First-principles data

Calculations on Os on Si's site in α-quartz SiO2 (P3221) (charge +1, spin 1/2, about C2 symmetry, nucleus: Si with 4 O at 1.59 to 1.67 Å, 3.18 Å from the atom with the most spin, mean of 2 alike) with PBEsol on HSE06 geometries yield a local spin population from Voronoi analysis of 0.004 electrons.
Calculations on an O atom (neighbours Zn at 1.92 Å (which has 5 O), Zn at 2.00 Å (4 O), In at 2.09 Å (6 O), In at 2.51 Å (6 O); 2.52 Å from the defect) at interstitial H (charge 0; as H on metal; nearest metals Zn at 1.7 Å, In at 2.1 Å, In at 2.7 Å, In at 3.1 Å and Ga at 3.3 Å) in InGaZnO4 in the amorphous phase with r²SCAN (remark: a learned potential made the glass; the structure isn't a minimum in HSE06; this form is never the stable one in HSE06) yield a spin-up minus spin-down s-electron count in the atomic PAW sphere of 0.004 electrons and a p contribution to the atom's net spin in its projector augmented-wave (PAW) sphere of 0.089 electrons.
With r2SCAN+rVV10, we obtain for SiH(NMe2)3 adsorbed on bare Ru(0001) (coverage 0.99 per nm², reacted: split into SiC6H18N3 (on Ru) and H (on Ru), 1 Si-H bond opened) (remark: this method missed its lab check; other products may be lower) an adsorption energy of the reacted state relative to the gas-phase molecule (negative if exothermic) of -3.79 eV.
Calculations on the band of the symmetric C-H stretch of CH2 bonded to two C (mixed with the symmetric C-H stretch of CH2 bonded to C and Si; one mode per cell) at the reacting site after the step Si-H* + Si(nPr)(OMe)3 → Si-Si(nPr)(OMe)2* + MeOH on Si(100)-(2×1):H with one H bonded to each Si of every dimer (1.2 nm² cell) with GGA-PBEsol (remark: the product may have lower forms) yield a mean bond distance of the stretching bonds of 1.110 Å.
With r2SCAN on r2SCAN+rVV10 geometries, we obtain for a surface Hf atom (bonded to 6 O, and to Cl of the adsorbate; 1.9 Å below the adsorbate-free surface's top heavy atom; one of 2 alike) beside intact adsorbed MoOCl4 on hydroxylated monoclinic HfO2(-111), with 2.3 terminal OH and 2.3 bridging OH per nm² (coverage 0.76 per nm²) (remark: partly dissociated, with a bond stretched by over 18%; a bond of the surface opens) a Bader atomic charge q(Hf) in the electronic ground state of 2.64 e, a QTAIM charge of Hf in the presence of the core hole, including the hole's charge of 2.77 e and a spread of initial-state Hf 4f7/2 binding-energy shifts over like sites (maximum minus minimum) of 0.26 eV.